Computed values

Br⁻ + FeBr(CO) dissociation channel of isolated FeBr2(CO)⁻
functional: ωB97M-V//ωB97X-D3(BJ)
remark: not checked against measurements
dissociation energy at 0 K: 2.24 eV

otherwise hydrogen-terminated Si(110) surface, band of the twist of SiH2 bonded to Cl and Si (one mode per cell) at the reacting site after the step SiH2Cl2(g) → SiH2Cl* + Cl* (at two bonded surface atoms (bare Si and bare Si)), supercell cross-section 1.3 nm²
functional: r2SCAN+rVV10
remark: the product may have lower forms
harmonic wavenumber: 714 cm-1
harmonic wavenumber with D in place of H: 513 cm-1

bare Ru(0001) surface, reaction Hf(NMe2)4 → C8H23HfN4* + H* (by C-H scission; Hf(NMe2)4 = tetrakis(dimethylamido)hafnium) at a full inhibitor layer of butylamine (bound by BuNH2 → C4H10N* + ½ H2; 2.5 per nm²), at a gas pressure of 10 Pa, in a 1.57 nm² simulation cell
functional: transition-state theory on optB88-vdW//r2SCAN+rVV10
remark: not checked against measurements; assumes that the H is carried off; with estimated vibrations
log10 of the net rate per site in s⁻¹, ignoring competing reactions (150 °C): -6.0
log10 of the net rate per site in s⁻¹, ignoring competing reactions (250 °C): -6.2
log10 of the net rate per site in s⁻¹, ignoring competing reactions (350 °C): -6.2

beta-silicon nitride in P6_3/m, interstitial phosphorus
functional: DD-RSH-CAM
remark: a lower state may be missing; the carriers may be the host's own; a charge may not be stable; this method missed its lab check
transition level above valence band (+3/+2): 0.43 eV
transition level below conduction band (+3/+2): 6.45 eV

stack of α-In2Se3-type In2S3 (fourfold side down), α-In2Se3-type In2S3 (fourfold side up) and α-In2Se3-type In2S3 (fourfold side down) (bottom to top) in AbBcA BaCcB CaAbC stacking, sites labeled bottom to top, uppercase for anions and lowercase for cations
functional: rev-vdW-DF2 with spin-orbit coupling
remark: not checked against measurements
mean electrostatic potential at layer 2's atoms minus layer 1's (from the bottom): 16.5 mV
mean electrostatic potential at layer 3's atoms minus layer 2's (from the bottom): -5.2 mV

zinc-blende gallium(III) arsenide, interstitial arsenic, charge 0, spin 1/2, about Cs symmetry, nucleus: As with 1 As at 2.38 Å and 3 Ga at 2.38 to 2.59 Å, part of the defect, 2.38 Å from the atom with the most spin
functional: HSE06
quadrupole coupling eQVzz/h of ⁷⁵As: -127 MHz
field-gradient asymmetry η: 0.21
net spin on the atom (in its Voronoi cell): 0.230 electrons
net s spin on the atom (in its PAW sphere): 0.001 electrons
net p spin on the atom (in its PAW sphere): 0.123 electrons

the gas-phase dissociation Si(SiH3)F → SiF + SiH3
functional: r2SCAN-D4//ωB97X-D3(BJ)
remark: not checked against measurements
bond dissociation energy at 0 K: 2.24 eV

Cu in Fm-3m, cleavage through a sheet of interstitial H in the (111) plane, 9.04 H per nm² or 1 per 2 primitive cells of the plane, neutral cell, cut between atomic planes 2.06 Å apart
functional: r2SCAN+rVV10 on r2SCAN geometries
remark: not checked against measurements
change in the rigid work of separation per H atom (from the pure crystal's): -0.60 eV
peak traction (in rigid separation, estimated at r2SCAN's peak opening): 18.9 GPa
relative change in the peak traction (from the pure crystal's, estimated at r2SCAN's peak opening): -21.5 %

molybdenite (molybdenum disulphide) in P6_3/mmc, substitutional tellurium on the sulfur site, chemical potentials referenced to the elemental phases
functional: r2SCAN+rVV10 with HSE06 band edges
remark: not converged with the cell's size; not checked against measurements
formation energy with Fermi level in mid gap: 1.25 eV
most stable charge with Fermi level in mid gap: 0.00 e

POF3(ads) → PF2O(ads) + F(ads) on the Rh(111) surface
functional: r2SCAN+rVV10//rev-vdW-DF2
remark: not checked against measurements; the slab's lower magnetic state isn't used
reaction energy (each species adsorbed separately): -0.72 eV

Au-adatom defect on free-standing monolayer PdSe2 in the pentagonal phase
functional: r2SCAN+rVV10
remark: depends on the cell's size; not checked against measurements
formation energy when neutral (from fcc Au): 1.83 eV

Al in place of Hf at the 180° domain wall on (010) in polar orthorhombic (Pca21) Hf0.5Zr0.5O2, with the tetragonal pattern kept and the polar layers in register, cations ordered in planes that alternate along c, at +1% biaxial strain across the polar axis, charge -1, defect at (0, 0, 0) of the non-polar parent's cell, one defect per 53 Å² of wall, wall moving with oxygen staying in its cation tetrahedron
functional: LDA on r2SCAN+rVV10 geometries
remark: not checked against measurements; the wall slides freely from some places; uncorrected for its images' field, which can attract the wall
highest overall climb for the wall to pass the defect (easier direction): 0.526 eV
highest overall climb for the wall to pass the defect (harder direction): 0.527 eV